DFT results

[DFT-PBE] In₄PAsSb₂ (P3m1): K0 = 43 GPa
[Tersoff (force field)] wurtzite BeO (P63mc), +3% uniaxial strain along [11-20], other dimensions held: strain energy per atom = 9.375 meV per atom, uniaxial stress (tension positive) = 13.29 GPa
[PBE+U] Ca2MnGaF9 (P21): net magnetization = 0.4 μ_B/atom
[SCAN] Cs3Bi (Fm-3m), on the lattice of Rb3Bi: calculated Eg (direct) = 1.357 eV